Computed values

| Compound | Case | Functional | Remark | ΔE‡ relative to the separated reactants [eV] | Activation barrier relative to the adsorbed state [eV] | ETS(inhibited) − ETS(uninhibited), each at its best site [eV] |
|---|---|---|---|---|---|---|
| a-SiO₂ (4.1 OH/nm²) | reaction O-H* + HfCp(NMe2)3 → O-Hf(C5H5)(NMe2)2* + HNMe2 (HfCp(NMe2)3 = (cyclopentadienyl)tris(dimethylamido)hafnium) at a full inhibitor layer of butyl(dimethylamino)dimethylsilane (bound by SiMe2(nBu)(NMe2) + H* → SiC6H15* + C2H7N; 2.1 per nm²), A = 1.45 nm² per cell | r2SCAN+rVV10 | not checked against measurements; an unconfirmed saddle; one patch of a glass that a learned potential made; the slab has a lower form | 0.21 | 0.97 | 1.80 |